DFT results

TiZnB2O6 (C2/c)
functional: r2SCAN
calculated min. direct gap: 3.19 eV

Li2TiVO4 (P-1)
functional: r2SCAN
magnetic moment per atom: 0.00 Bohr magnetons per atom